Lu4Ru7Ge6 (Im-3m); GGA-PBE; energy of formation: -0.6 eV/atom